monoclinic CrMg16Sr7O24 (No. 8) by r2SCAN (remark: the magnetic order is undecided) -> largest local moment 3.00 μB, μ_0M_s 0.08 T, E(lowest non-FM order) − E(FM) 0.0 meV per magnetic atom
monoclinic Ni5Co3 (No. 10) by r2SCAN -> largest local moment 2.02 μB, μ_0M_s 1.26 T, magnitude of the spin polarization at the Fermi level 69 %, E(lowest non-FM order) − E(FM) 78 meV per magnetic atom
Ba8Au5 (C2/m) by r2SCAN (remark: the magnetic order is undecided) -> largest local moment 0.03 μB, μ_0M_s 0.01 T, magnitude of the spin polarization at the Fermi level 10 %
monoclinic In2Co3O8 (No. 12) by r2SCAN (remark: the magnetic order is undecided) -> largest local moment 0.32 μB, μ_0M_s 0.09 T, magnitude of the spin polarization at the Fermi level 100 %, E(lowest non-FM order) − E(FM) 3 meV per magnetic atom
rhombohedral Co3Cu3Te2O12 (No. 148) by r²SCAN+U (remark: the magnetic order is undecided) -> largest local moment 2.58 μB, μ_0M_s 0.32 T, E(lowest non-FM order) − E(FM) -10 meV per magnetic atom
CaBe2Ge2-type Ni2CeAs2 by r2SCAN -> largest local moment 0.87 μB, μ_0M_s 0.00 T, magnitude of the spin polarization at the Fermi level 0.00 %, E(lowest non-FM order) − E(FM) -5 meV per magnetic atom
Magnéli phase V5O9 (P-1) by r²SCAN+U -> largest local moment 1.42 μB, μ_0M_s 0.58 T, magnitude of the spin polarization at the Fermi level 100 %, E(lowest non-FM order) − E(FM) 10 meV per magnetic atom
tetragonal Al2PuGe (No. 123) by r2SCAN -> largest local moment 4.95 μB, μ_0M_s 0.00 T, magnitude of the spin polarization at the Fermi level 0.00 %, E(lowest non-FM order) − E(FM) -269 meV per magnetic atom
triclinic CrIn8Cd7Cs8F48 (No. 1) by r2SCAN (remark: the magnetic order is undecided) -> largest local moment 3.04 μB, μ_0M_s 0.04 T, E(lowest non-FM order) − E(FM) 0.0 meV per magnetic atom
cryolite-type CuNa3F6 (No. 14) by r²SCAN+rVV10 (remark: the magnetic order is undecided) -> largest local moment 1.23 μB, μ_0M_s 0.20 T, E(lowest non-FM order) − E(FM) 0.0 meV per magnetic atom
cubic CoMn3Si (No. 198) by r2SCAN (remark: the magnetic order is undecided) -> largest local moment 3.56 μB, μ_0M_s 0.64 T, magnitude of the spin polarization at the Fermi level 27 %, E(lowest non-FM order) − E(FM) -60 meV per magnetic atom
orthorhombic Sn3InNb12 (No. 47) by r2SCAN (remark: the magnetic order is undecided) -> largest local moment 0.12 μB, μ_0M_s 0.09 T, magnitude of the spin polarization at the Fermi level 6 %, E(lowest non-FM order) − E(FM) 2 meV per magnetic atom
triclinic Ni8SrBa7F32 (No. 1) by r²SCAN+U -> largest local moment 1.73 μB, μ_0M_s 0.00 T, E(lowest non-FM order) − E(FM) -30 meV per magnetic atom
LaThCo4 (Pmmm) by r2SCAN -> largest local moment 1.71 μB, μ_0M_s 0.00 T, magnitude of the spin polarization at the Fermi level 0.00 %, E(lowest non-FM order) − E(FM) -37 meV per magnetic atom
monoclinic TcHf7Mg16O32 (No. 12) by HSEsol (remark: the magnetic order is undecided) -> largest local moment 1.77 μB, μ_0M_s 0.05 T
orthorhombic Fe2MgY6 (No. 71) by r2SCAN -> largest local moment 2.55 μB, μ_0M_s 0.10 T, magnitude of the spin polarization at the Fermi level 20 %, E(lowest non-FM order) − E(FM) 8 meV per magnetic atom